DFT results

amorphous InGaZnO4, O atom (bonded to 3 In and 1 Ga; 2.81 Å from the defect) at an O vacancy holding one H (charge -1; as H on metal; the missing O was bonded to 2 Ga and 1 Zn; nearest metals Ga at 1.9 Å, Zn at 2.5 Å, Ga at 2.9 Å, Ga at 3.1 Å and In at 3.6 Å) by HSE06 on r2SCAN geometries (remark: such values missed their lab check; a learned potential made the glass; metals trap two of the electrons, and in HSE06 such forms are almost never as stable as charge +1; includes a lasting rearrangement of the glass) → quadrupole coupling C_Q of ¹⁷O -2.82 MHz
interstitial H near the pseudomorphic Al₀.₂₅Ga₀.₇₅N/GaN(0001) interface, 5.0 Å into the Al0.25Ga0.75N from interface 1, the Ga face, (0001), of GaN against Al0.25Ga0.75N, bonded to 1 N at charge +1, bonded to 1 Al + 2 Ga at charge -1 by DFT-r2SCAN (remark: one site in one model; one charge is only metastable; the same calculation in HSE06 missed its lab check) → transition level above valence band of GaN (+1/0) 2.86 eV
otherwise H-saturated Si(111), reaction PH3(g) → PH2* + H* (dissociative adsorption) at two neighbouring top atoms (bare Si and bare Si), periodic surface cell, 1.15 nm² by r2SCAN+rVV10 → zero-point correction to the activation barrier (from the adsorbed state) -0.10 eV, zero-point correction to the transition-state energy (relative to the separated reactants) -0.02 eV, zero-point correction to the adsorption energy before reaction 0.09 eV, zero-point correction to the reaction energy (from the separated reactants to the product) 0.05 eV
amorphous Ga-Zn-O with Ga:Zn = 1:5, Zn atom (bonded to 4 O; 3.73 Å from the defect) at an O vacancy (charge +2; the missing O was bonded to 1 Ga and 3 Zn; nearest metals Zn at 2.3 Å, Zn at 2.4 Å, Ga at 2.7 Å, Zn at 2.7 Å and Zn at 3.2 Å) by DFT-r2SCAN (remark: such values missed their lab check; a learned potential made the glass) → quadrupole coupling C_Q of ⁶⁷Zn 15.1 MHz, field-gradient asymmetry η 0.73
bare Ru(0001) versus methylated amorphous SiO2 (a model of SiOCH), with 2.8 Si-CH3 and 1.4 OH per nm², initial uptake of tricarbonyl(2,3-dimethylbutadiene)ruthenium after the inhibitor acetylacetone (enol) (100 Pa; a full layer wherever it stays), precursor at 10 Pa by transition-state theory on optB88-vdW//r2SCAN+rVV10 (no better than guessing on published processes) (remark: r2SCAN+rVV10 missed its lab check on sticking probabilities; first steps on ideal surfaces, not a film's selectivity; one patch of a glass that a learned potential made; the limits are for a further step that takes 1 s or no time; the slab may have a lower form; this approach missed its lab check on selectivity; uptake on Ru(0001) may be too high; uptake on SiOCH may be too low) → lower limit of log10 of the uptake rate on Ru(0001) over that on SiOCH (250 °C) -5.5, lower limit of log10 of the uptake rate on Ru(0001) over that on SiOCH (350 °C) -4.6, upper limit of log10 of the uptake rate on Ru(0001) over that on SiOCH (250 °C) -3.7, upper limit of log10 of the uptake rate on Ru(0001) over that on SiOCH (350 °C) -2.1
decomposition of adsorbed Mo(NH₂)Br₂ to adsorbed MoBr₂ and NH₂ over the Mo/N-terminated (001) surface of β-Mo₂N by optB88-vdW//rev-vdW-DF2 (remark: this method puts whole depositions too far uphill) → reaction energy (each species adsorbed separately) 0.03 eV
the aqueous cleavage of the Si-C bond of Si(OH)3-CH(SiH3)2 (a cluster model of SiC or SiCO) by OH⁻, 3 further explicit waters, etchant at 1 mol/L, associative path by ωB97M-V/SMD//B3LYP-D4 (remark: this method missed its lab check) → Gibbs energy of the reactant complex relative to the separated reactants (25 °C) -11.3 kJ/mol, Gibbs energy of the first transition state relative to the separated reactants (Si-O forms, 25 °C) 45.1 kJ/mol, Gibbs energy of the intermediate relative to the separated reactants (adduct, 25 °C) 19.9 kJ/mol, Gibbs energy of the second transition state relative to the separated reactants (Si-C breaks and H transfer, 25 °C) 63.8 kJ/mol, Gibbs energy of the product complex relative to the separated reactants (25 °C) -88.6 kJ/mol
lacunar spinel Ta₄GaSe₈, r2SCAN-relaxed structure by PBEsol + Boltzmann transport with a constant mean free path (remark: the same calculation in r2SCAN missed its lab check) → ordinary weak-field Hall coefficient at 295 K (negative if electron-like) -11.2 ×10⁻¹⁰ m³/C
Zn-doped wurtzite Al₀.₆₇Sc₀.₃₃N with 18.8% cation substitution and compensating N vacancies on 6.25% of N sites, fully relaxed, single Al₂₃Sc₁₆Zn₉N₄₅ SQS by DFT (LDA) (remark: not checked against measurements) → lattice constant a 3.316 Å, lattice constant c 4.879 Å
freestanding (-111)-oriented monoclinic Hf₀.₅Zr₀.₅O₂ (P21/c) thin film with a thickness of 6 cation layers, Hf and Zr in alternate planes, bare, doped with 1 La for Hf and 1 interstitial H per 44 Å² cell, dopants in the outermost cation layer by r2SCAN+rVV10 (remark: not checked against measurements; the k-mesh can miss a band edge) → ionisation energy (face near the dopants) 5.54 eV, ionisation energy (far face) 6.84 eV, electron affinity (face near the dopants) 1.61 eV, electron affinity (far face) 2.91 eV, calculated band gap (counting any surface states) 3.93 eV
adsorbate-free Ru(0001), C atom (bonded to O and Ru, and to 3 Ru of the surface; one of 3 alike) of intact adsorbed tricarbonyl(1,3-cyclohexadiene)ruthenium, surface concentration Γ = 0.99 nm⁻² by r2SCAN ΔSCF on r2SCAN+rVV10 geometries (remark: its lab check passed, but had no case like this; at best metastable, as a reacted form is lower) → core-level C 1s binding energy (from the Fermi level, calibrated to one measured line) 285.38 eV
gas-phase dipolar dissociation V(SiH₃)₃ + e⁻ → V(SiH₃)₂⁺ (rearranged) + SiH₃⁻ + e⁻ by PBE0-D3(BJ)//ωB97X-D3(BJ) (remark: not checked against measurements) → thermochemical threshold energy at 0 K 6.00 eV
NMe3 adsorbed on bare Rh(111), intact molecule, surface coverage 1.01 nm^-2 by r2SCAN+rVV10 (remark: this method missed its lab check) → adsorption energy (negative if bound) -1.59 eV
polar orthorhombic (Pca21) HfO2, (111) film at -2% biaxial strain, uniform polarization reversal with oxygen crossing the cation planes, through Pbcm by r2SCAN+rVV10 → mean travel of the anions relative to the cations 0.655 Å, effective charge of an anion over its travel -2.04 e
amorphous In-Ga-Zn-O (In:Ga:Zn = 3:2:1), metal atom (of those within 4 Å) whose 1s level changes most at interstitial H (charge +1) by LAK ΔSCF on r2SCAN geometries (remark: not checked against measurements; a learned potential made the glass; without the cell's charged background, about 0.2 eV higher per unit of positive charge) → core-level Ga 2p binding-energy shift (relative to its element's mean in the defect-free film, mean over 4 sites where that is Ga) 0.13 eV, core-level Ga 2p binding-energy shift (relative to its element's mean in the defect-free film, lowest of 4 sites where that is Ga) -0.38 eV, core-level Ga 2p binding-energy shift (relative to its element's mean in the defect-free film, highest of 4 sites where that is Ga) 0.37 eV
alpha-cristobalite SiO₂ (101) surface, single silanol coverage 4.9 /nm², reaction O-H* + AlCl3 → O-AlCl2* + HCl (first ligand exchange), periodic surface cell, 1.63 nm² by rev-vdW-DF2//r2SCAN+rVV10 (remark: r2SCAN+rVV10 missed its lab check on barriers; a lower path may exist) → activation barrier (from the adsorbed state) 0.59 eV, transition-state energy (relative to the separated reactants) -0.93 eV, reverse barrier (from the adsorbed products) 0.57 eV, overall barrier (largest rise from any state to a later one, desorption included) 0.59 eV
polar orthorhombic (Pca21) Hf0.5Zr0.5O2 with La on 6.25% of the cation sites, compensating vacancies on 1.56% of the O sites and uncompensated vacancies on 1.56% of the O sites, stress-free, one quasi-random Hf15Zr15La2O62 cell by r2SCAN+rVV10 (remark: not checked against measurements; the gap is narrow, which makes responses unsure) → Hill bulk modulus 201 GPa, Hill shear modulus 102 GPa
zinc-blende Si₀.₅Ge₀.₅, Si interstitial, chemically ordered alloy, total spin moment of 0 μ_B in the +2 charge state and 1 μ_B in the +1 charge state by DD-r2SCAN (remark: it has rearranged away from the named sites; one charge is never the lowest (negative U)) → mass-weighted displacement ΔQ between the charge states (+2/+1) 7.49 amu^½ Å, largest displacement of an atom between the charge states (+2/+1) 0.69 Å
aqueous conversion of [Ti(H3SiO4)(OH)5]²⁻ (octahedral, singlet, ligand bound by 1 O, protonated at O ×3) to [TiO(H3SiO4)(OH)3]²⁻ (square pyramidal, singlet, ligand bound by 1 O, protonated at O ×3), balanced by liquid water; ligand, in any protonation state: silicate by r2SCAN-D4/SMD//B3LYP-D4 with no outer waters (remark: not checked against measurements) → standard Gibbs energy change at 25 °C -11.3 kJ/mol
reaction CuI* + Al* → AlI* + Cu* on Al-terminated θ-CuAl2(001) by rev-vdW-DF2 (remark: the saddle is only one stage's, and another may be higher; DFT didn't follow the whole path) → Cu-I distance in the transition state (breaking bond) 2.50 Å, I-Al distance in the transition state (forming bond) 3.18 Å, magnitude of the transition state's imaginary frequency (rigid slab) 19 cm-1, net Bader charge on the adsorbate in the transition state -1.05 e, zero-point correction to the forward barrier 0.00 eV
polar orthorhombic (Pca21) HfO₂ with Lu on 6.25% of the cation sites and Ta on 6.25% of the cation sites, fully relaxed, single Hf₂₈Lu₂Ta₂O₆₄ SQS by DFT-r2SCAN (remark: not checked against measurements) → lattice constant a 5.250 Å, lattice constant b 5.034 Å, lattice constant c 5.064 Å
clean (100)-oriented TiN surface, N atom (bonded to 2 C and Hf, and to Ti of the surface; N-C 1.46 to 1.47 Å, N-Hf 2.29 Å, N-surface Ti 2.28 Å; one of 2 alike) of intact adsorbed HfCp(NMe2)3, surface concentration Γ = 0.86 nm⁻² by RPBE ΔSCF on r2SCAN+rVV10 geometries (remark: its lab check passed, but had no case like this; the hole is probably overscreened in this small cell) → core-level N 1s binding energy (from the Fermi level, calibrated to one measured line) 399.10 eV, core-level N 1s binding-energy shift (relative to the substrate's own line) 1.88 eV
solid Co(C9H15O2)3 (C9H15O2 has SMILES CCCCC(C(C)=O)=C(C)[O-]), molecular solid, space group: P-1, formula units per primitive cell: 2 by r2SCAN+rVV10//rev-vdW-DF2 (remark: the same calculation in rev-vdW-DF2 missed its lab check on differences between like compounds; melting and decomposition are ignored; a very soft mode may overstate the entropy and pressure) → log10 of the vapor pressure in Pa (25 °C) -14.3, log10 of the vapor pressure in Pa (200 °C) -0.9, log10 of the vapor pressure in Pa (250 °C) 1.3, log10 of the vapor pressure in Pa (300 °C) 3.0, sublimation temperature at a vapor pressure of 1 Torr 547 K
an O vacancy near the interface of amorphous Al2O3 on ZnO(11-20), 0.5 Å into the amorphous Al2O3 from interface 1, total charge +1, reaction: H in the O vacancy → the vacancy + H on a nearby anion by r2SCAN + harmonic transition-state theory (remark: one path at one site in one model; only H's modes are counted; no tunnelling; not checked against measurements) → kinetic isotope effect on the forward rate, hydrogen over deuterium (at 125 °C) 2.0, kinetic isotope effect on the forward rate, hydrogen over deuterium (at 400 °C) 1.6, kinetic isotope effect on the reverse rate, hydrogen over deuterium (at 125 °C) 4.6, kinetic isotope effect on the reverse rate, hydrogen over deuterium (at 400 °C) 2.6
free pair of neutral fluorine and hafnium atoms, spin-polarized (unrestricted), lowest state found by scalar-relativistic LDA (remark: unlike r2SCAN's) → net number of unpaired spins (0.8 Å apart) 3
decomposition of adsorbed Al(CH₂CHCH₂)Cl to adsorbed AlCl and adsorbed CH₂CHCH₂ on Al/Rh-terminated RhAl(110) by rev-vdW-DF2 (remark: this method puts whole depositions too far uphill) → reaction energy (each species adsorbed separately) -0.37 eV
hexafluoroacetylacetone (enol) adsorbed on 4H-SiC(0001), with one OH on each top Si atom, intact molecule, surface coverage 1.02 nm^-2 by r2SCAN+rVV10 (remark: an idealized termination) → net Bader charge on the adsorbate -0.01 e, vacuum level shift on adsorption 0.04 eV
HfIrGe (Pnma), r2SCAN structure, axes b < a < c by PBEsol + Boltzmann transport with a constant mean free path (remark: the same calculation in r2SCAN missed its lab check; the mean Hall coefficient's sign depends on the scattering that is assumed) → ordinary weak-field Hall coefficient at 295 K (negative if electron-like) (field along a) -1.42 ×10⁻¹⁰ m³/C, ordinary weak-field Hall coefficient at 295 K (negative if electron-like) (field along b) 0.930 ×10⁻¹⁰ m³/C, ordinary weak-field Hall coefficient at 295 K (negative if electron-like) (field along c) 0.233 ×10⁻¹⁰ m³/C, ordinary weak-field Hall coefficient at 295 K (negative if electron-like) (averaged over directions) -0.086 ×10⁻¹⁰ m³/C
gas-phase reaction ZnHEt → Zn + C2H6 by ωB97M(2)//PBE0-D3(BJ) (remark: not checked against measurements) → reaction enthalpy at 298 K -44.6 kJ/mol
free pair of neutral bromine and barium atoms, pair energy minus the sum of the isolated-atom energies, lowest state found by scalar-relativistic r2SCAN (remark: not checked against measurements) → interaction energy (0.3 Å apart) 11273.3 eV, interaction energy (0.35 Å apart) 7677.7 eV, interaction energy (0.4 Å apart) 5271.8 eV, interaction energy (0.45 Å apart) 3735.0 eV, interaction energy (0.5 Å apart) 2744.4 eV, interaction energy (0.6 Å apart) 1589.6 eV
β-Si₃N₄(0001) termination carrying 6.0 NH₂ + 6.0 NH per nm², N atom (in AlCl2H5HfN3; bonded to 2 H and Hf) of the adsorbed product of the step Hf-N-H* + AlCl3 → Hf-N-AlCl2* + HCl (earlier: HfCl4 binds at N-H and loses Cl as HCl, then NH3 replaces the grafted group's Cl with NH2, releasing HCl (three times)), surface concentration Γ = 0.67 nm⁻² by PBEsol ΔSCF on r2SCAN+rVV10 geometries (remark: its lab check passed, but had no case like this; the product may have lower forms) → core-level N 1s binding energy (from the vacuum level of the adsorbate-free surface, calibrated to one measured line) 400.85 eV, core-level N 1s binding-energy shift (relative to the substrate's own line) 0.30 eV
H-terminated Si(001)-(2×1) apart from the reaction site, with one subsurface P atom directly below the reaction site, reaction Cl* + H* → HCl(g) (recombinative desorption) at the two atoms of one dimer (Si-Cl and Si-H), periodic surface cell, 2.36 nm² by transition-state theory on r2SCAN+rVV10 (remark: this method missed its lab check on barriers) → log10 of the rate constant of crossing the barrier in s⁻¹ (400 °C) -1.2, log10 of the rate constant of crossing the barrier in s⁻¹ (600 °C) 2.3, log10 of the rate constant of crossing the barrier in s⁻¹ (800 °C) 4.5, log10 of the rate constant of crossing the barrier in s⁻¹ (1000 °C) 6.0